DFT results

Na<sub>11</sub>Si<sub>6</sub>As<sub>5</sub>Te<sub>22</sub> (C2), gap: HSE06, wavelength: 589, thickness: 30 | an independent-particle absorption spectrum (r²SCAN+rVV10, shifted to HSE06's gap) | computed blueshift of the optical absorption onset from the electronic band gap 0.12 eV | refractive index at 589 nm 4.55 | optical anisotropy Δn (589 nm) 1.286